First-principles data

| compound | space group | system | method | remark | surface energy [J/m²] |
|---|---|---|---|---|---|
| BaCu₂Sb₂Se₆(010) surface | P-1 | 13.6 Å thick film | PET-OMat-S (machine-learned potential) | - | 0.07 |
| LiLuTe₂(11-20) surface | P-3m1 | 8.4 Å thick film | LDA | doubtful: it includes the strain energy of another functional's geometry | 0.66 |
| Ba2LaAg6 | P6/mmm | (10-10) surface, 7.2 Å film | r2SCAN | - | 0.71 |
| Be₃ZnO₄(100) surface | I-42m | 8.0 Å thick film | r2SCAN+D3(BJ)-ATM | - | 3.43 |
| ZrInSn(001) surface | Cmcm | 8.3 Å thick film | LDA | doubtful: it includes the strain energy of another functional's geometry | 1.40 |
| CoNiTe4 | C2/m | (010) surface, 5.7 Å film | PBEsol | - | 0.82 |
| CaYAuSn(110) surface | F-43m | 7.8 Å thick film | LDA | doubtful: it includes the strain energy of another functional's geometry | 0.86 |
| Y₃ScAg₂(110) surface | P4/mmm | 10.0 Å thick film | PBEsol | - | 1.07 |
| SrPtAs(11-20) surface | P-6m2 | 6.4 Å thick film | HSEsol | doubtful: it includes the strain energy of another functional's geometry | 1.12 |
| Zr₄CoPt(101) surface | P4/mcc | 8.3 Å thick film | HSE03 | doubtful: it includes the strain energy of another functional's geometry | 1.80 |
| Ag₂H₂F₅(010) surface | Immm | 7.2 Å thick film | SevenNet-0 (machine-learned potential) | - | 0.10 |
| CoPt₃(11-20) surface | R-3m | 4.1 Å thick film | PBEsol | - | 2.44 |
| V₃CoNi₂(110) surface | P4/mmm | 5.3 Å thick film | r2SCAN | - | 2.90 |
| LaPtInGa₂(100) surface | P4/nmm | 6.6 Å thick film | HSE06 | doubtful: it includes the strain energy of another functional's geometry | 1.06 |
| TiNb₂Sn(110) surface | F-43m | 9.3 Å thick film | LDA (VWN) | doubtful: it includes the strain energy of another functional's geometry | 1.97 |
| Mg₈Au₃Sn₂(010) surface | Cmmm | 6.8 Å thick film | PBEsol | - | 0.82 |